| compound | space group | functional | result |
|---|---|---|---|
| NiMnP₂ | Pmc2₁ | DFT-r2SCAN | mean atoms-in-molecules (AIM) charge on Mn 0.72 e; mean atoms-in-molecules (AIM) charge on Ni 0.23 e; mean atoms-in-molecules (AIM) charge on P -0.47 e |
| MnRh₂Si | P4/mmm | DFT-r2SCAN | mean atoms-in-molecules (AIM) charge on Rh -0.90 e; mean atoms-in-molecules (AIM) charge on Mn 0.76 e; mean atoms-in-molecules (AIM) charge on Si 1.05 e |
| AuYSrS₃ | P2₁/m | DFT-r2SCAN | mean atoms-in-molecules (AIM) charge on Sr 1.55 e; mean atoms-in-molecules (AIM) charge on Y 2.02 e; mean atoms-in-molecules (AIM) charge on Au -0.05 e; mean atoms-in-molecules (AIM) charge on S -1.17 e |
| AlCuNi₂ | I4/mmm | DFT-r2SCAN | mean atoms-in-molecules (AIM) charge on Ni -0.83 e; mean atoms-in-molecules (AIM) charge on Cu -0.24 e; mean atoms-in-molecules (AIM) charge on Al 1.91 e |
| V₃O₂F₆ | P1̄ | r2SCAN+U | mean atoms-in-molecules (AIM) charge on V 2.15 e; mean atoms-in-molecules (AIM) charge on O -1.06 e; mean atoms-in-molecules (AIM) charge on F -0.72 e |
| Sc5HfAs6 | C2/m | DFT-r2SCAN | mean atoms-in-molecules (AIM) charge on Sc 1.66 e; mean atoms-in-molecules (AIM) charge on Hf 1.85 e; mean atoms-in-molecules (AIM) charge on As -1.69 e |
| Sb₄S₃ | R3̄m | r2SCAN+rVV10 | mean atoms-in-molecules (AIM) charge on Sb 0.63 e; mean atoms-in-molecules (AIM) charge on S -0.84 e |
| CrPd3Au2 | Cmmm | DFT-r2SCAN | mean atoms-in-molecules (AIM) charge on Cr 1.06 e; mean atoms-in-molecules (AIM) charge on Pd -0.15 e; mean atoms-in-molecules (AIM) charge on Au -0.30 e |
| TbKP₄O₁₂ | P2₁ | DFT-r2SCAN | mean atoms-in-molecules (AIM) charge on K 0.89 e; mean atoms-in-molecules (AIM) charge on Tb 2.39 e; mean atoms-in-molecules (AIM) charge on P 3.88 e; mean atoms-in-molecules (AIM) charge on O -1.57 e |
| Pt₉HfMg₂ | P4/mmm | DFT-r2SCAN | mean atoms-in-molecules (AIM) charge on Mg 1.66 e; mean atoms-in-molecules (AIM) charge on Hf 2.00 e; mean atoms-in-molecules (AIM) charge on Pt -0.59 e |
| NpRhSrO₆ | P3̄1c | DFT-r2SCAN | mean atoms-in-molecules (AIM) charge on Sr 1.70 e; mean atoms-in-molecules (AIM) charge on Rh 1.45 e; mean atoms-in-molecules (AIM) charge on Np 2.84 e; mean atoms-in-molecules (AIM) charge on O -1.00 e |
| Mg₁₈Sr₅Si₁₃ | P6̄2m | DFT-r2SCAN | mean atoms-in-molecules (AIM) charge on Sr 1.37 e; mean atoms-in-molecules (AIM) charge on Mg 1.53 e; mean atoms-in-molecules (AIM) charge on Si -2.64 e |